Computed values

lead titanium tin oxide Pb$_{3}$Ti$_{2}$SnO$_{9}$ [Cm, monoclinic] by r2SCAN (remark: doubtful) => m$_{e}$* 1.50 m_e
Sb$_{2}$SeTe$_{2}$, 2D form, biaxial strain ε$_{∥}$ = +2% by HSE06@PBE (remark: doubtful) => CBM depth below vacuum 4.34 eV
MgOS [R3m, rhombohedral] by optB86b-vdW => volume per atom 14.5 Å³/atom
4H-zinc(II) sulfide [P6$_{3}$mc, hexagonal], -0.8% (0001) biaxial strain by PBEsol => unit-cell parameter a 3.756 Å, lattice parameter c 12.46 Å, crystal density 4.250 g/cm^3, average nearest-neighbor distance 2.311 Å, minimum first-shell coordination distance d$_{min}$ of Zn 2.310 Å, longest center-to-vertex distance in the Zn coordination polyhedron 2.321 Å [experiment: unstrained ZnS (4H, P63mc): a = 3.82, c = 12.48 Å; unstrained ZnS (phase not stated): density 4.08 g/cm³]